Calculated properties

gas-phase dissociative ionization e⁻ + Mo(CO)2(CNMe) → Mo(CO)2⁺ + CNMe + 2 e⁻, CNMe: methyl isocyanide; PBE0-D3(BJ)//ωB97X-D3(BJ) (remark: not checked against measurements); thermochemical reaction threshold ΔE(0 K): 9.70 eV
gas-phase DEA pathway of CF3CH2CF3 with CF3CH2⁻ as the ionic fragment and CF3 as the neutral fragment, parent molecule: 1,1,1,3,3,3-hexafluoropropane; CCSD(T)//ωB97X-D3(BJ) (remark: not checked against measurements); thermochemical reaction threshold ΔE(0 K): 2.80 eV
the gas-phase dissociative electron attachment e⁻ + CF3COOH → CF2C(O)OH⁻ + F, parent molecule: trifluoroacetic acid; PBE0-D3(BJ)//ωB97X-D3(BJ) (remark: not checked against measurements); thermochemical reaction threshold ΔE(0 K): 3.31 eV
the gas-phase dissociative electron attachment e⁻ + WCp2H → WCp2⁻ + H; ωB97M-V//ωB97X-D3(BJ) (remark: not checked against measurements); thermochemical reaction threshold ΔE(0 K): 2.64 eV
electron-attachment-induced dissociation of gaseous BaO into O⁻ and a neutral barium atom; r2SCAN-D4//ωB97X-D3(BJ) (remark: not checked against measurements); thermochemical reaction threshold ΔE(0 K): 4.73 eV
gas-phase dissociative electron attachment e⁻ + CoCp(PH3) → Co(PH3) + Cp⁻; PBE0-D3(BJ)//ωB97X-D3(BJ) (remark: not checked against measurements; a ground state's spin is unsure); thermochemical reaction threshold ΔE(0 K): 2.06 eV
gas-phase ion-pair formation e⁻ + TeH(SiMe3) → Te(SiMe3)⁺ + H⁻ + e⁻; PBE0-D3(BJ)//ωB97X-D3(BJ) (remark: not checked against measurements); thermochemical reaction threshold ΔE(0 K): 9.98 eV
gas-phase ion-pair formation e⁻ + Zn(Me-amd) → Zn⁺ + Me-amd⁻ + e⁻, Me-amd: N,N'-dimethylacetamidinato; PBE0-D3(BJ)//ωB97X-D3(BJ) (remark: not checked against measurements); thermochemical reaction threshold ΔE(0 K): 8.89 eV
formation of the Si(NH2)2⁺/F⁻ ion pair in electron collisions with free SiF(NH2)2 molecules; CCSD(T)//ωB97X-D3(BJ) (remark: not checked against measurements); thermochemical reaction threshold ΔE(0 K): 9.47 eV
formation of the SiHI2⁺/H⁻ ion pair in electron collisions with free SiH2I2 molecules; r2SCAN-D4//ωB97X-D3(BJ) (remark: not checked against measurements); thermochemical reaction threshold ΔE(0 K): 10.27 eV
gas-phase dissociative electron attachment e⁻ + Si2Me6 → SiMe2(SiMe3) + CH3⁻; CCSD(T)//ωB97X-D3(BJ) (remark: not checked against measurements); thermochemical reaction threshold ΔE(0 K): 3.69 eV
the gas-phase dissociative electron attachment e⁻ + InOCl → InO⁻ + Cl; ωB97M-V//ωB97X-D3(BJ) (remark: not checked against measurements); thermochemical reaction threshold ΔE(0 K): 1.00 eV
the gas-phase dissociative electron attachment e⁻ + ZrCl2(OEt) → ZrCl2⁻ + OEt; ωB97M-V//ωB97X-D3(BJ) (remark: not checked against measurements; a structure keeps a stray imaginary mode); thermochemical reaction threshold ΔE(0 K): 3.67 eV
formation of the SnO⁺/O⁻ ion pair in electron collisions with free SnO2 molecules; r2SCAN-D4//ωB97X-D3(BJ) (remark: not checked against measurements); thermochemical reaction threshold ΔE(0 K): 10.71 eV
dissociative electron capture by gaseous PtF6 to give PtF5⁻ and atomic fluorine; r2SCAN-D4//ωB97X-D3(BJ) (remark: not checked against measurements); thermochemical reaction threshold ΔE(0 K): -2.29 eV
gas-phase dissociative ionization e⁻ + TeCl(OMe) → TeCl⁺ + OCH3 + 2 e⁻; r2SCAN-D4//ωB97X-D3(BJ) (remark: not checked against measurements); thermochemical reaction threshold ΔE(0 K): 10.83 eV
dissociative ionization of gaseous SiHI into SiI + H⁺ + 2 e⁻ by electron impact; ωB97M-V//ωB97X-D3(BJ) (remark: not checked against measurements); thermochemical reaction threshold ΔE(0 K): 16.54 eV
electron-attachment-induced dissociation of gaseous CaO into O⁻ and a neutral calcium atom; CCSD(T)//ωB97X-D3(BJ) (remark: not checked against measurements); thermochemical reaction threshold ΔE(0 K): 2.55 eV
gas-phase reaction of Pd(OAc) with a free electron to produce Pd and the OAc⁻ anion; r2SCAN-D4//ωB97X-D3(BJ) (remark: not checked against measurements); thermochemical reaction threshold ΔE(0 K): 0.15 eV
electron-attachment-induced dissociation of gaseous MoF into F⁻ and a neutral molybdenum atom; CCSD(T)//ωB97X-D3(BJ) (remark: not checked against measurements); thermochemical reaction threshold ΔE(0 K): 1.42 eV
the gas-phase dissociative electron attachment e⁻ + Nb(NMe2)4 → Nb(NMe2)3 + NMe2⁻; PBE0-D3(BJ)//ωB97X-D3(BJ) (remark: not checked against measurements); thermochemical reaction threshold ΔE(0 K): 3.05 eV
the gas-phase dissociative ionization e⁻ + TaF3(NH2) → TaF2(NH2) + F⁺ + 2 e⁻; PBE0-D3(BJ)//ωB97X-D3(BJ) (remark: not checked against measurements); thermochemical reaction threshold ΔE(0 K): 23.22 eV
gas-phase dissociative ionization e⁻ + Ru(allyl)I(CO)3 → RuI(CO)3⁺ + allyl + 2 e⁻; B2GP-PLYP-D3(BJ)//ωB97X-D3(BJ) (remark: not checked against measurements); thermochemical reaction threshold ΔE(0 K): 10.66 eV
the gas-phase dissociative ionization e⁻ + SiH2(NEtMe) → SiH(NEtMe) + H⁺ + 2 e⁻; B2GP-PLYP-D3(BJ)//ωB97X-D3(BJ) (remark: not checked against measurements); thermochemical reaction threshold ΔE(0 K): 15.71 eV